First-principles data

S substituted for the threefold-coordinated N of a dangling bond backed by three Ga, near the interface of Si3N4 with the polar faces of GaN, 1.0 Å into the GaN from interface 2, the N face, (000-1), of GaN against Si3N4; HISS (remark: one site in one model; not checked against measurements); passivation reaction energy (negative if exothermic) exchanging atoms with orthorhombic S8 and N2 molecules (Fermi level at mid-gap of GaN): -1.40 eV